DFT results

LaIrCoO6 (lanthanum iridium cobalt oxide) (P312) | hybrid DFT (HSE06) (remark: doubtful) | calculated band gap Eg: 1.2 eV
Zr2Hf3S8Te2, two-dimensional crystal | hybrid DFT (HSE06) | EA: 4.9 eV